First-principles data

| compound | space group | case | functional | remark | net magnetization [μB/atom] |
|---|---|---|---|---|---|
| Ti2MnFePt4 | Cmmm | - | r2SCAN+rVV10 | - | 0.8 |
| LiCo2GaO4 (lithium cobalt gallium oxide) | I-42m, no. 121 | - | mBJ | - | 0.0 |
| intermetallic RhNiAg4 | Pmmm, no. 47 | fixed RhPdAg4 cell | GGA-PBEsol | - | 0.1 |
| intermetallic CrMo2Pd6Zn3 | Cmmm, no. 65 | - | GGA-PBEsol | not the ground state | 0.3 |